First-principles data

Q: What does MGGAC give for Ba$_{2}$CuPoO$_{6}$ (Fm-3m)?
A: The N(E) within ~0.4 eV of E$_{F}$ is 0.260 states/eV per atom.

Task: estimate the rev-vdW-DF2 result for RuWO5 (Pmma).
Answer: N(E) within ~0.4 eV of E$_{F}$ 0.260 states/eV per atom

Q: What does DFT-PBEsol give for substitutional selenium on the sulfur site in NaCl-type YS (12.5% Se-doped)?
A: The N(E) within ~0.4 eV of E$_{F}$ is 0.438 states/eV per atom.

Q: What does HISS give for substitutional chlorine on the oxygen site in Y$_{4}$O (Pm-3m) (site fraction 1/8)?
A: The N(E) within ~0.4 eV of E$_{F}$ is 1.055 states/eV per atom.

Q: What does vdW-DF2 give for Zn substituting for Ga in Ti4GaC2S (P-6m2) (1 in 4)?
A: The N(E) within ~0.4 eV of E$_{F}$ is 0.414 states/eV per atom.

Task: estimate the DFT-PBEsol result for Hf3Ti3Si4 (Amm2).
Answer: N(E) within ~0.4 eV of E$_{F}$ 0.693 states/eV per atom and ΔH$_{mix}$ relative to Hf$_{3}$Si$_{2}$ (P4/mbm) and Ti$_{3}$Si$_{2}$ (P4/mbm) 32.35 meV atom⁻¹

Task: estimate the OFR2 result for Ba3Fe2ZnO9 (P-3m1).
Answer: N(E) within ~0.4 eV of E$_{F}$ 0.262 states/eV per atom, spin polarisation of the electronic states near the Fermi level -35.57 % and highest spin moment of any atom 2.345 Bohr magnetons

Q: What does DFT-PBEsol give for Sc substituting for V in C15 TaV2 (Fd-3m) (1 in 16)?
A: The N(E) within ~0.4 eV of E$_{F}$ is 1.275 states/eV per atom.

Q: What does DFT-PBEsol give for neutral interstitial arsenic in MoAs (P3m1) (36-atom supercell)?
A: The N(E) within ~0.4 eV of E$_{F}$ is 0.489 states/eV per atom.

Q: What does HSE03 give for TiPt$_{2}$CuAl$_{2}$ (P2/m)?
A: The N(E) within ~0.4 eV of E$_{F}$ is 0.344 states/eV per atom.

Q: What does DFT-r2SCAN give for Ni substituting for Cu in AgCuIn4 (Fmmm) (1 in 4)?
A: The N(E) within ~0.4 eV of E$_{F}$ is 0.377 states/eV per atom.

Task: estimate the DFT-PBEsol result for substitutional chlorine on the selenium site in CdZn$_{2}$SeTe$_{2}$ (C222) (site fraction 1/4).
Answer: N(E) within ~0.4 eV of E$_{F}$ 0.199 states/eV per atom